Calculations on BaBiTaO6 (barium bismuth tantalum oxide) [P-31c] with r2SCAN yield an electrons per atom (filled shells, Ba 5p) of 6.0, a band centre from the valence band top (filled shells, Ba 5p) of -9.78 eV, an electrons per atom (filled shells, Bi 6s) of 1.0, a band centre from the valence band top (filled shells, Bi 6s) of -8.09 eV, an electrons per atom (filled shells, Bi 6p) of 1.0 and a band centre from the valence band top (filled shells, Bi 6p) of -3.64 eV. With r2SCAN+U, we obtain for K4NpO2(SO4)2Cl [P2/c] a nearest neighbours (S–O) of 1.46 Å, a nearest neighbours (Np–O) of 1.83 Å, a nearest neighbours (K–O) of 2.68 Å and a nearest neighbours (K–Cl) of 3.13 Å.